{"compound": "TiPdSi", "space_group": "P6̄2m, No. 189", "system": "(101̄0) slab, film 14.7 angstroms in thickness", "method": "HSE06", "theoretical E_gap [eV]": 0.00}
{"compound": "AlGa₃TeS₂Se", "space_group": "Cm, No. 8", "method": "rev-vdW-DF2", "theoretical E_gap [eV]": 0.96}
{"compound": "MgRuNiAl", "space_group": "F-43m", "system": "(110) surface, 8.4 Å film", "method": "optB86b-vdW", "theoretical E_gap [eV]": 0.00}
{"compound": "CaAuAl2", "space_group": "Cmcm", "system": "(001) surface, 14.0 Å film", "method": "HSE06", "theoretical E_gap [eV]": 0.00}